Calculated properties

Compound; Symmetry; Case; Functional; Remark; Work function [eV]
Nb5Ge; Cmmm, No. 65; (010)-oriented surface, thickness t = 13.5 Å; r2SCAN+SOC; -; 4.9
Sc3HfCu2; P4mm, No. 99; (110)-oriented surface, thickness t = 4.5 Å; PBEsol; -; 3.4
MgPdGa; Pnma, No. 62; (100)-oriented surface, thickness t = 8.7 Å; r2SCAN; -; 3.6
ordered In0.5Ga0.5Se0.5Te0.5; -; substitutional lead impurity at the indium site in a sheet, 1 in every 9 substituted; r2SCAN; doubtful; 4.5
BaCaNi; P2_1/m, No. 11; (010)-oriented surface, thickness t = 8.3 Å; r2SCAN; -; 2.5
RhNi3; Pm-3m, No. 221; (111)-oriented surface, thickness t = 4.1 Å; vdW-DF-cx; -; 4.9
Mg3La4Sc; P4/mmm, No. 123; (110)-oriented surface, thickness t = 11.0 Å; r2SCAN; doubtful: the cells may differ in a second way, such as a distortion that only some of them made, so their differences needn't come from the stated change; 2.9
LaIr4Ge6; -; (001) surface slab, about 9 Å thick, orientation given in the ordered crystal's axes, with silicon in place of the outermost germanium; HSE12s+SOC; doubtful: this k-mesh is coarse for a metal; 5.0
ScZr2Co; Pnma; (001) surface, 8.5 Å film; r2SCAN+rVV10; -; 4.0
NbRuAu; Cmcm; (100) surface, 9.2 Å film; vdW-DF; -; 3.8
Nb2WMo2S10; Cm, No. 8; nanosheet, 2L; HSEsol; -; 6.2
HfCrN; P4/nmm, No. 129; (100)-oriented surface, thickness t = 9.3 Å; MS1; doubtful; 3.7
SrAgIn; P-62m, No. 189; (10-10)-oriented surface, thickness t = 6.7 Å; HISS; -; 2.6
Sc4ZrAg5; P4/mmm, No. 123; (101)-oriented surface, thickness t = 9.9 Å; HSE06; -; 3.5
MgZrPd2; P4/mmm, No. 123; (110)-oriented surface, thickness t = 4.5 Å; HSEsol; doubtful; 3.7
K2PdNiH6; P-3m1, No. 164; (11-20)-oriented surface, thickness t = 11.2 Å; GAM; -; 2.4
IrBiSb; P21/c; (100) surface, 12.2 Å film; PBEsol; -; 4.5
FeNiTe; P-3m1, No. 164; nanosheet, 1L nanosheet; rVV10; -; 4.2
Nb2RuAl3; -; (10-10) surface slab, about 13 Å thick, orientation given in the ordered crystal's axes, with silicon in place of the outermost aluminum; PBEsol; -; 4.1
NbMnCoGa; F-43m, No. 216; (110)-oriented surface, thickness t = 10.4 Å; PBEsol; -; 4.6
D023 MgAg3; -; (100)-oriented surface, thickness t = 4.1 Å; HSE06; doubtful; 4.2
PtSn2; P2_1/c, No. 14; (100)-oriented surface, thickness t = 12.1 Å; r2SCAN+SOC; -; 4.3
Fe5Pt4Pd; P4/mmm, No. 123; (101)-oriented surface, thickness t = 10.6 Å; HSE06; -; 4.5
ScAgGa; -; (100) surface slab, approximately 9 Å in thickness, {11-20}-oriented in the parent hexagonal frame, palladium in place of the outermost silver; HSE03; -; 4.3
ZrPd2Al5; I4/mmm, No. 139; (100)-oriented surface, thickness t = 6.1 Å; optB88-vdW; -; 4.4
Ni8Sb; I4/mmm, No. 139; (100)-oriented surface, thickness t = 11.3 Å; HSE12s; doubtful; 3.9
NbNi2Sn; -; (110) surface slab, t ≈ 11 Å, outermost Sn atoms replaced with Ge; PBEsol; -; 4.7
CaAu2GaAl; P4/nmm, No. 129; (100)-oriented surface, thickness t = 6.5 Å; PBEsol; -; 3.9
In2GaAs2Sb; I-4m2, No. 119; (100)-oriented surface, thickness t = 6.4 Å; PBEsol; doubtful; 4.6
Zr5FePt2; Pbam, No. 55; (010)-oriented surface, thickness t = 10.3 Å; PBEsol; -; 3.6
Nb2Ru6B; Fm-3m, No. 225; (111)-oriented surface, thickness t = 9.1 Å; r2SCAN; -; 4.9
Zr4CN; I4_1md, No. 109; (110)-oriented surface, thickness t = 5.4 Å; r2SCAN; -; 3.1